Calculated properties

MoNiSi (Pnma), (100) surface, 6.0 Å film / SOGGA / WF 4.77 eV
cubic Na<sub>6</sub>TeSeH<sub>2</sub> (Fm-3m) / PBEsol+D3(BJ) / incompressibility 32 GPa